First-principles data

Compound  Space group  System  Method  Remark  Result
HfAl3  I4/mmm, No. 139  free-standing [001] NW (diameter 0.44 nm), D0₂₂ structure, 8 atoms per repeat, Al6Hf2  PBEsol on rescaled r2SCAN geometries  partly reconstructed from the ideal cut  electronic density of states at the Fermi energy, N(EF) 0.482 states/(eV atom)
copper (Cu)  Fm-3m, No. 225  randomly distributed substitutional Ru on Cu sites, concentration of 5.8 per 100 host sites  LDA on PBEsol geometries  -  electronic density of states at the Fermi energy, N(EF) 0.38 states/(eV atom)
TiSi2  Fddd  randomly placed Zn atoms on Si sites, 6.2 per 100 lattice sites, or 9% of the Si sites  DFT-PBEsol  -  electronic density of states at the Fermi energy, N(EF) 0.50 states/(eV atom)
tungsten (W)  Im-3m, No. 229  randomly distributed substitutional Ni on W sites, concentration of 3.0 per 100 host sites  LDA on PBEsol geometries  -  electronic density of states at the Fermi energy, N(EF) 0.52 states/(eV atom)
tantalum metal (Ta)  Im-3m, No. 229  randomly distributed substitutional Mo on Ta sites, concentration of 3.0 per 100 host sites  LDA on PBEsol geometries  -  electronic density of states at the Fermi energy, N(EF) 1.2 states/(eV atom)
triniobium aluminide (Nb3Al)  Pm-3n, No. 223  self-supporting film (orientation (100), thickness 0.2 nm), 1-atomic-layer film, both surfaces terminated by mixed Al/Nb  DFT-r2SCAN  magnetic here, unlike the bulk, perhaps spuriously; functionals differ widely on its moments; another spin state competes  electronic density of states at the Fermi energy, N(EF) 0.645 states/(eV atom)
niobium arsenide (NbAs)  I41md, No. 109  self-supporting film (orientation (001), thickness 2.95 nm), 20 atomic layers thick, inequivalent surfaces, Nb-terminated top covered by an ordered nitrogen overlayer at 8.3 atoms nm⁻²  PBEsol on rescaled r2SCAN geometries  -  DOS(EF) normalised by the number of atoms in the conductor 0.243 states/(eV atom)
scandium trialuminide (Al3Sc)  Pm-3m, No. 221  randomly distributed substitutional Nb on Sc sites, defect-to-lattice-site ratio 12.0:100, corresponding to 48% of the scandium positions  LDA on PBEsol geometries  -  electronic density of states at the Fermi energy, N(EF) 0.45 states/(eV atom)